## HfZrO4 [Pc], vacant O site neighboring a vacant Hf site, atomically ordered alloy, global-minimum geometry for each charge state q
DD-r²SCAN results
remark: not checked against measurements
(-2/-3) CTL above the VBM: 5.33 eV
dε(-2/-3)/dP, referenced to the VBM: 8 meV/GPa
shift per unit pressure of the (-2/-3) trap depth measured from the conduction band edge, E_C − E_T: 6 meV/GPa

## amorphous Ga-Zn oxide (Ga:Zn = 1:1), Ga atom (bonded to 4 O at 1.80 to 1.86 Å), defect-free, quenched sample 2
HSE06 on r²SCAN geometries results
remark: such values missed their lab check; a learned potential made the glass
C_Q (e²qQ/h) of ⁷¹Ga: 9.8 MHz